DFT results

Crystal, Space group, System, Method, Remark, Result
zinc-blende cadmium telluride, F-43m, "pair made of chlorine incorporated on the tellurium sublattice and a hydrogen interstitial defect, charge 0, atom: Cd with 1 H at 1.87 Å, 3 Te at 2.84 to 2.97 Å and 1 Cl at 3.50 Å, 1.9 Å from the defect", HSE06 ΔSCF on r²SCAN geometries, "such values missed their lab check, which had only other elements", core-level Cd 3d binding-energy shift (relative to the perfect crystal) -0.01 eV
zinc-blende indium phosphide, -, "pair made of cadmium incorporated on the indium sublattice and the phosphorus vacancy, charge +2, atom: Cd with 3 P at 2.48 Å, part of the defect", r²SCAN ΔSCF, "such values missed their lab check, which had only other elements; one k-point can split like atoms by about 0.3 eV", core-level Cd 3d binding-energy shift (relative to Cd on In's site at charge -1) 1.29 eV; initial-state part of the Cd 3d shift (relative to Cd on In's site at charge -1) 1.19 eV; final-state (screening) part of the Cd 3d shift (relative to Cd on In's site at charge -1) 0.10 eV